Calculated properties

| crystal | case | theory | remark | quadrupole coupling C_Q of ¹¹⁵In [MHz] |
|---|---|---|---|---|
| amorphous InGaZnO4 of low density (5.53 g/cm³) | In atom (bonded to 5 O; 3.33 Å from the defect) at interstitial H (charge -1; as a hydroxyl; nearest metals In at 2.6 Å, In at 2.7 Å, In at 2.9 Å, Ga at 3.1 Å and In at 3.3 Å) | HSE06 on r2SCAN geometries | such values missed their lab check, which had only other elements; a learned potential made the glass; metals trap two of the electrons, and in HSE06 such forms are almost never as stable as charge +1 | -203 |